Compound; Symmetry; Case; Theory; Remark; Result
a free-standing (100) film of 8 cation layers cut from tetragonal (P42/nmc) Hf0.5Zr0.5O2; -; indexed on a 3.6 × 3.6 × 5.2 Å cell, Hf and Zr in alternate planes, with 1 H2O taken up on each face per 37 Å² cell; PBEsol on r²SCAN+rVV10 geometries; "the same calculation in r2SCAN+rVV10 missed its lab check; it may have no barrier to the lower form; only metastable"; surface energy (mean of both faces, relative to the crystal and free H2O at 0 K) 0.64 J/m2
vacuum-separated ZrO2 (100) slab containing 6 cation layers and constructed from the monoclinic structure (space group P21/c); -; with 3 H2O taken up on each face per 28 Å² cell; r²SCAN on r²SCAN+rVV10 geometries; the same calculation in r2SCAN+rVV10 missed its lab check; "surface energy (mean of both faces, relative to the crystal and free H2O at 0 K) -0.43 J/m2; E_ads per H2O on the clean slab (negative if exothermic) -1.246 eV"
a free-standing (110) film of 5 cation layers cut from polar orthorhombic (Pmn21) HfO2; -; indexed on a 3.4 × 5.1 × 3.8 Å cell, at -1.5% biaxial strain, bare; one-shot HSE06 on r²SCAN+rVV10 orbitals and geometries; not checked against measurements; "surface energy (mean of both faces, relative to the equally strained crystal) 1.20 J/m2; energy relative to the unstrained bulk monoclinic (P21/c) phase 489.4 meV per cation; relative energy of the identically strained bulk counterpart (unstrained monoclinic P21/c bulk taken as zero) 151.9 meV per cation"
free-standing TiO2 in the rutile structure (P42/mnm, (110) slab, thickness = 2 cation layers); -; bare; PBEsol on r²SCAN+rVV10 geometries; not checked against measurements; "surface energy (mean of both faces) 0.43 J/m2; abs. face-to-face vacuum-level offset 0.00 eV"
AlPd; P213; (110) facet, outer planes as cut: Al/Al/AlPd/Pd at depths of 0.0/0.4/1.1/1.8 Å; optB88-vdW//rev-vdW-DF2; not checked against measurements; surface energy (at mid-range chemical potentials) 1.73 J/m2
a free-standing (10-10) film of 6 cation layers cut from wurtzite (P63mc) GaN; -; in-plane lattice relaxed, with areas as cut, bare; PBEsol on r²SCAN+rVV10 geometries; not checked against measurements; "surface energy (mean of both faces) 1.77 J/m2; ΔE vs. bulk WZ (P63mc) 303.7 meV per cation; abs. face-to-face vacuum-level offset 0.00 eV"